{"compound": "Cu substituting for Si at the coincidence interface of Si-terminated CoSi2(111) with Ru(0001)", "system": "one solute atom per 0.86 nm², matched at 7:13 surface cells, rotated by 5.2°, Ru strained by 2% and 2%", "method": "RPBE", "remark": "the same calculation in r2SCAN missed its lab check; an idealized interface, with no sites tried inside the Ru; the conductor would break within itself first", "solute-induced change in the work of separation per solute atom in the Rice-Wang model, solute on the CoSi2 side after fracture (negative = embrittling) [eV]": 0.22}
{"compound": "4H-carborundum", "system": "pair made of C-site F and Si-site vanadium, lowest-energy configuration for each charge state", "method": "HSE06 hybrid DFT", "remark": "not checked against measurements", "formation energy change ΔE_form at the VBM for defect charge +2 and a -1.5% hydrostatic change in cell volume [meV]": 175, "formation energy change ΔE_form at the VBM for defect charge +2 and a +1.5% hydrostatic change in cell volume [meV]": -178, "change in defect formation energy at -2% biaxial strain in the (001) plane for charge state +2, with the Fermi level at the VBM [meV]": 583, "change in defect formation energy at +2% biaxial strain in the (001) plane for charge state +2, with the Fermi level at the VBM [meV]": -313, "ΔE_form (-1% strain, uniaxial stress ∥ [100], q = +2, EF at VBM, most stable orientation) [meV]": 211, "ΔE_form (+1% strain, uniaxial stress ∥ [100], q = +2, EF at VBM, most stable orientation) [meV]": -27}
{"compound": "clean Ta(110)", "system": "surface Ta atom (bonded to H and 10 Ta, and to Si of the adsorbate; 0.1 Å above the adsorbate-free surface's top heavy atom) beside reacted SiH(NMe2)3 (split into C6H18N3Si (on Ta) and H (on Ta)), adsorbed at a surface density of 0.81 × 10¹⁴ per cm²", "method": "PBEsol ΔSCF on r2SCAN+rVV10 geometries", "remark": "its lab check passed, but had no case like this; other products may be lower", "Ta 4f7/2 BE (vs. EF, one-point calibration to experiment) [eV]": 21.86, "Ta 4f7/2 chemical shift referenced to the substrate's own Ta 4f7/2 line [eV]": 0.30}
{"compound": "clean rutile TiO2(110)", "system": "ordered monolayer of the amine C18H39N (R-NH2 → RNH2*, R = octadecyl), 3.49 × 10¹⁴ molecules/cm², 2 per cell", "method": "rev-vdW-DF2", "remark": "this kind of calculation missed its lab check; sensitive to the slab's thickness; such tilts were far too large", "average tail tilt angle from the surface normal [degrees]": 54}
{"compound": "CF3C(O)CHC(CF)O* → CF2C(O)CHC(CF)O* + F* step on the (101) face of Al/Cu-terminated θ-CuAl2", "method": "RPBE//rev-vdW-DF2", "remark": "not checked against measurements", "ΔE of reaction with adsorbates at infinite separation [eV]": -0.32}
{"compound": "2H-WS2", "space_group": "P63/mmc", "system": "Cl on S's site, net spin 0 μB at charge +1 and 1 μB at charge 0", "method": "r2SCAN meta-GGA", "remark": "this method missed its lab check", "(1+/0) thermodynamic transition level above the valence band edge [eV]": 0.89, "(1+/0) thermodynamic transition level below the conduction band edge [eV]": 0.20}
{"compound": "O vacancy with extra NH, near the a-HfO2/a-Al2O3 interface", "system": "depth in a-Al2O3 = 0.1 Å, relative to interface 1", "method": "HSE06 hybrid DFT", "remark": "one site in one model", "net spin moment, q = 0 [Bohr magnetons]": 0.00}
{"compound": "a bilayer of ZrSSe (Se-Zr-S from the bottom) on ZrS2 in AbC AbC stacking", "system": "sites lettered from the bottom, anions in capitals, strained to a common lattice", "method": "DFT-LDA", "remark": "not checked against measurements", "interlayer distance between facing atomic planes [angstrom]": 2.781, "electrostatic potential offset between vacuum plateaus (top minus bottom) [mV]": 41.7, "frequency of the shearing vibration between rigid layers [1/cm]": 23.1, "ω_LBM (rigid layers) [1/cm]": 44.2}